Simulation summary

compound	space group	system	theory	remark	result
Ta2Co3Cu3(010) slab	Cm, #8	5.4 Å film	r2SCAN	-	work function φ 4.49 eV
Zr2ZnN	R-3m	(11-20) surface, 9.8 Å film	r2SCAN	-	average nearest-neighbour interatomic distance 2.344 Å; film thickness (nucleus to nucleus) 8.168 Å; closest atom–atom distance 2.081 Å
Sc4Rh2CoZn	R-3m, #166	silver at the rhodium position, 1 in 8	r²SCAN+rVV10	-	electronic density of states near the Fermi level (within about 0.4 eV) 0.510 states/eV per atom
CaLa2Ag6	P6/mmm, #191	-	r2SCAN	-	electronic density of states near the Fermi level (within about 0.2 eV) 0.718 states/eV per atom
Zr2PdH2(100) slab	I4/mmm, #139	4.7 Å film	HSE12s+SOC	-	calculated electronic band gap 0.00 eV
PtCuAl6	Pmmm, #47	neutral aluminum vacancy (site 2 of 3), 32-atom cell, from the pure elements	HSE06	doubtful: it includes the strain energy of another functional's geometry	formation energy E_f 1.13 eV
MoAl2(001) slab	Cmcm, #63	11.0 Å film	HSE06	doubtful: it includes the strain energy of another functional's geometry	specific surface energy 2.48 J m-2
LaCoSb2	P4/nmm, #129	neutral antisite lanthanum on the cobalt sublattice, 32-atom cell, from the pure elements	PBEsol	-	formation energy E_f 1.87 eV